1. Fe4CoGa (P4/mmm): HSE06 calculated electronic band gap 0.00 eV
2. MoRhCo2 (P3m1): SevenNet-l3i5 (machine-learned potential) Voigt–Reuss–Hill shear modulus 64.18 GPa, isotropic Young's modulus in the Voigt–Reuss–Hill (VRH) scheme 177.5 GPa, c11 392.1 GPa, c12 267.7 GPa, c13 143.7 GPa, c33 395.3 GPa